## a-Al₂O₃ with an OH site density of 7.2 sites/nm², reaction O-H* + SiMe3(OMe) → O-SiMe3* + MeOH (SiMe3(OMe) = methoxytrimethylsilane), at a gas pressure of 10 Pa, in a 1.11 nm² simulation cell
transition-state theory on rev-vdW-DF2//r²SCAN+rVV10 results
remark: not checked against measurements; one patch of a glass that a learned potential made; the slab has a lower form
−kB d ln k_des/d(1/T) of the gaseous product at 250 °C: 0.57 eV
log10 k_des (k_des in s⁻¹) for the gaseous product at 250 °C: 12.5

## amorphous In-Ga-Zn oxide (In:Ga:Zn = 10:1:1), O atom (bonded to 2 In and 2 Zn; 3.34 Å from the defect) at interstitial H (charge -1; as a hydroxyl; nearest metals Zn at 2.5 Å, In at 2.6 Å, In at 2.7 Å, In at 3.4 Å and In at 3.6 Å)
DFT-r2SCAN results
remark: such values missed their lab check; a learned potential made the glass; it may ionize in a larger cell; metals trap two of the electrons, and in HSE06 such forms are almost never as stable as charge +1; includes a lasting rearrangement of the glass
¹⁷O quadrupolar coupling constant C_Q: 2.08 MHz
EFG asymmetry parameter η: 0.09

## amorphous organosilicate dielectric (SiCOH) containing one -CH3 group per silicon atom (simulated as Si₂₂C₂₂O₃₃H₆₆), one H2 molecule, closest guest–host pair H···H at 2.02 Å, in one cell's bottleneck centred 1.32 Å from the nearest atom of the glass without the guest
PBE0-D3(BJ) on r²SCAN+rVV10 geometries results
remark: not checked against measurements; the glass is a bond-switching model
percolation barrier for permeation through the glass, measured from the free gas: 0.28 eV
migration energy Em (deepest site to the peak of the lowest-barrier path across the glass): 0.38 eV

## amorphous 1:3:2 indium-gallium-zinc oxide, O atom (bonded to 2 In and 1 Ga; 3.73 Å from the defect) at interstitial H (charge +1; as a hydroxyl; nearest metals Ga at 2.4 Å, Zn at 2.6 Å, In at 2.6 Å, Ga at 2.7 Å and Zn at 2.9 Å)
DFT-r2SCAN results
remark: not checked against measurements; a learned potential made the glass; without the cell's charged background, about 0.2 eV higher per unit of positive charge; with the core hole its sign may differ
O 1s XPS binding energy shift (initial-state approximation) referenced to the mean of all O sites in the defect-free film: 0.14 eV
initial-state O 1s core-level binding energy shift relative to the same atom in the defect-free structure: 0.05 eV

## calcium fluoride (Fm3̄m), H-on-F substitution
DFT-HSE06 results
remark: a charge may not be stable
lowest value of q among the stable charge states: -2 e

## bare NiAl(110), surface Al atom (bonded to 6 Ni and 4 Al, and to N of the adsorbate; 0.1 Å above the adsorbate-free surface's top heavy atom; one of 2 alike) beside intact adsorbed NH, coverage 1.08 per nm²
r²SCAN ΔSCF on r²SCAN+rVV10 geometries results
remark: its lab check passed, but had no case like this; its calibration, in a metal, may not carry over
binding energy Eb of the aluminum 2p3/2 level with respect to the Fermi energy after calibration to one experimental line: 72.60 eV

## β-gallium oxide (C2/m), C-on-O substitution complexed with a N-on-O substitution, -1 charge state, on the oxygen site with 3 gallium neighbors between 1.84 and 1.94 Å
DFT-r2SCAN results
remark: such values missed their lab check, which had only other elements
gallium 2p initial-state chemical shift in binding energy, referenced to the perfect lattice and averaged over the 2 atoms in the lower-valued of 2 distinct sets lying 2.3 Å from the centre of the defect: -0.74 eV
Ga 2p BE(defective) − BE(pristine), initial state only, 2-atom mean for the higher-valued of 2 kinds of site at 2.3 Å from the defect centre: -0.41 eV
Ga 2p binding energy shift from the defect-free crystal in the initial-state approximation, for one atom 2.4 Å from the defect centre (lower value of 2 site types at this distance): -0.59 eV
Ga 2p BE shift vs. defect-free bulk in the initial-state approximation (single atom 2.4 Å from the defect centre, higher-valued of 2 environments at this distance): -0.31 eV

## formation of CrOCl₂ and CO₂ from CrO₂Cl₂ and CO by gas-phase O-atom transfer
ωB97M-V//ωB97X-D3(BJ) results
remark: this method missed its lab check on transition metals' reaction enthalpies
heat of reaction ΔH at 298 K: -218.5 kJ/mol
molar Gibbs energy change on reaction at 100 °C and a pressure of 1 bar: -225.1 kJ/mol
molar Gibbs energy change on reaction at 200 °C and a pressure of 1 bar: -226.5 kJ/mol
molar Gibbs energy change on reaction at 300 °C and a pressure of 1 bar: -227.9 kJ/mol
molar Gibbs energy change on reaction at 400 °C and a pressure of 1 bar: -229.2 kJ/mol